Q: What does r2SCAN on HSE06 geometries give for a Tc dopant on a Ge site in rutile GeO2 (charge 0, spin 3/2, about D2h symmetry, nucleus: Ge with 6 O at 1.86 to 1.91 Å, 3.46 Å from the atom with the most spin, mean of 4 alike) (remark: the isotropic part lacks core polarization)?
A: The isotropic ⁷³Ge hyperfine coupling a is -2.08 MHz and the axial ⁷³Ge hyperfine coupling b (A∥ = a + 2b) is -0.14 MHz.

Task: estimate the r2SCAN on HSE06 geometries result for Pt on Ge's site in diamond-cubic Ge [Fd-3m] (at the measured lattice, charge +1, spin 1/2, about C3v symmetry, nucleus: Ge with 4 Ge at 2.45 to 2.46 Å, 6.21 Å from the atom with the most spin, mean of 3 alike) (remark: sensitive to the k-mesh; the isotropic part lacks core polarization).
Answer: isotropic ⁷³Ge hyperfine coupling a -11.1 MHz and axial ⁷³Ge hyperfine coupling b (A∥ = a + 2b) -0.96 MHz

Task: estimate the PBEsol on HSE06 geometries result for the complex formed by a B dopant on a Ge site and interstitial F in zinc-blende Si0.5Ge0.5 (an ordered alloy, charge -1, spin 1/2, about Cs symmetry, nucleus: Ge with 1 F at 2.24 Å and 3 Si at 2.35 to 2.36 Å, with the most spin) (remark: this charge is never the stable one; probably depends on the cell's size; the isotropic part lacks core polarization).
Answer: isotropic ⁷³Ge hyperfine coupling a -53.8 MHz and axial ⁷³Ge hyperfine coupling b (A∥ = a + 2b) -10.9 MHz